Computed values

When solid C3H6Cl6Si3 (SMILES Cl[Si]1(Cl)C[Si](Cl)(Cl)C[Si](Cl)(Cl)C1) (molecular crystal, space group P-1, 2 formula units per primitive cell) is calculated with r2SCAN+rVV10//rev-vdW-DF2 (remark: the same calculation in rev-vdW-DF2 missed its lab check on differences between like compounds; melting and decomposition are ignored), the log10 of the vapor pressure in Pa (25 °C) is -1.4, the log10 of the vapor pressure in Pa (75 °C) is 1.1, the log10 of the vapor pressure in Pa (125 °C) is 2.9, the log10 of the vapor pressure in Pa (175 °C) is 4.3 and the sublimation temperature at a vapor pressure of 1 Torr is 376 K.